Crystal; Case; Theory; Remark; Common logarithm of the preexponential factor A in s⁻¹ (T = 25 °C, zero-point contribution included); Decadic logarithm of the rate coefficient in s⁻¹ for a molecule in the site neighbouring the bond at 400 °C; log10 of the number of reactions per bond per second at 400 °C when equilibrated with the gas at 1 bar; Common logarithm of the preexponential factor A in s⁻¹ (T = 400 °C, zero-point contribution included); Decadic logarithm of the rate coefficient in s⁻¹ for a molecule in the site neighbouring the bond at 900 °C; log10 of the number of reactions per bond per second at 900 °C when equilibrated with the gas at 1 bar
non-crystalline GeSe2; reaction Ge-Se + HF → Ge-F + H-Se of one molecule with one Ge-Se bond, at one 2.4 Å bond picked for a low product, with the attacked Ge bonded to 4 Se, and the leaving Se to 2 Ge at an angle of 79° to the bond; transition-state theory on r2SCAN+rVV10; "not checked against measurements; a learned potential made the glass; the highest of 2 saddles; no tunnelling or back reaction"; 13.8; 3.9; 0.5; 12.7; 7.3; 3.0
organosilicate glass (SiCOH) with one methyl group to three Si (modelled as Si30C10O55H30); reaction Si-O + HBr → Si-Br + H-O of one molecule with one Si-O bond, at one 1.62 Å bond picked as typical, with the attacked Si bonded to 4 O, and the leaving O to 2 Si at an angle of 137° to the bond; transition-state theory on r2SCAN+rVV10; "not checked against measurements; the glass is a bond-switching model; rough, as the saddle's unstable mode wasn't resolved; the attacked bond doesn't fully break; no tunnelling or back reaction"; 10.8; 1.1; -6.5; 11.6; 5.9; -1.4